DFT results

| Crystal | Space group | Case | Functional | Remark | Result |
|---|---|---|---|---|---|
| FeCo4Pt6Cu | Pmm2 | - | HSE06 | doubtful: the cell isn't fully relaxed | average volume per atom 14.1 Å³ per atom |
| Ni₂IrHf₅ | Fmmm, no. 69 | neutral V_{Hf} (15-fold site), calculated in a cell of 32 atoms | PBEsol | - | density of states N(E) averaged over approximately E_F ± 0.4 eV 1.004 states/eV per atom |
| InMgAg₂Sr₁₂ | Cmmm, no. 65 | - | r²SCAN | - | ρ 3.317 g/cm3; average distance from each atom to its closest neighbor 3.610 Å; cell parameter a 8.164 Å; b-axis length 21.06 Å; lattice constant c 8.189 Å; average bond length from In to its 8 closest atoms 3.439 Å |
| (110) Ru₅Nb₂Ti₃ surface | P4/mmm, no. 123 | 6.5 Å thick | HSE06 | doubtful: it includes the strain energy of another functional's geometry | specific surface energy 2.65 J/m2 |